DFT results

According to r2SCAN on HSE06 geometries, yttrium on the aluminum site complexed with a vacant nitrogen site in wurtzite AlN (charge 0, spin 1/2, about Cs symmetry, nucleus: N with 3 Al at 1.86 to 1.87 Å and 1 Y at 2.26 Å, 2.26 Å from the atom with the most spin) (remark: in a test radical the isotropic part was over 25% off the all-electron value) has a ¹⁴N isotropic hyperfine coupling constant of 0.97 MHz and a ¹⁴N anisotropic hyperfine constant b (A∥ = a + 2b) of 0.90 MHz.